Computed values

compound, space group, functional, computed E_gap [eV], measured
beta-cristobalite SiO2, Fd-3m, HSE06@PBE, 7.21, "SiO2 (α-quartz, P3121): band gap = 8.9 eV"